First-principles data

crystal	space group	case	functional	remark	result
K₅SiN₃	C2/m, monoclinic	ISPIN = 1	r2SCAN	-	volume 26.0 Å³/atom
CaNiN2	Pccm	-	r2SCAN	-	largest atomic moment 0.65 μB; magnetisation 0.00 T; size of the spin polarisation at Fermi level 0.00 %
Ni3TiO5	P-1	-	r2SCAN+U	-	formation energy -1.86 eV/atom
PtVO₂	C2/m, monoclinic	-	r2SCAN+U	-	formation energy -1.70 eV/atom
CuHfTaTe₅	P2₁/m, monoclinic	ISPIN = 1	r2SCAN+rVV10	-	computed band gap 0.00 eV
Fe₂MoO₆	P6₃/m, hexagonal	-	r2SCAN+U	-	shear modulus 30 GPa; Young's modulus 80 GPa
SnNbF₆	P1̄, triclinic	-	HSE06+D3	the magnetic order is undecided	magnetic moment 0.12 μB/atom
Bi3GaTe6	P21/c	-	r2SCAN	-	computed band gap 1.02 eV
Y4TiF16	P-1	-	r2SCAN+rVV10	-	formation energy -4.28 eV/atom
WAsO₄	C2/m, monoclinic	-	r2SCAN	-	magnetic moment 0.00 μB/atom
ReFeNi2	C2/m	-	r2SCAN	-	density 12.31 g/cm³; energy above competing phases 75 meV/atom; cohesive energy 5.42 eV/atom; states at Fermi level 0.60 per eV per atom
V4MoS8	Cm	-	r2SCAN	-	volume 17.1 Å³/atom